Computed values

bare Cu(111) vs. amorphous Si₃N₄ with 4.3 F and 4.3 NH per nm², initial uptake of methoxo(methyl)bis(methylcyclopentadienyl)hafnium with no inhibitor, precursor at 10 Pa / transition-state theory on r2SCAN+rVV10 (no better than guessing on published processes) (remark: this method missed its lab check on sticking probabilities; first steps on ideal surfaces, not a film's selectivity; one patch of a glass that a learned potential made; the limits are for a further step that takes 1 s or no time; the slab has a lower form; this approach missed its lab check on selectivity; uptake on Cu(111) may be too high) / log10(r_Cu(111) / r_F-Si₃N₄), lower limit, at 150 °C: 5.0 / log10(r_Cu(111) / r_F-Si₃N₄), lower limit, at 250 °C: 3.8 / log10(r_Cu(111) / r_F-Si₃N₄), lower limit, at 350 °C: 3.3 / log10 uptake-rate ratio Cu(111) / fluorinated Si₃N₄, upper limit, at 150 °C: 10.2 / log10 uptake-rate ratio Cu(111) / fluorinated Si₃N₄, upper limit, at 250 °C: 8.9 / log10 uptake-rate ratio Cu(111) / fluorinated Si₃N₄, upper limit, at 350 °C: 7.6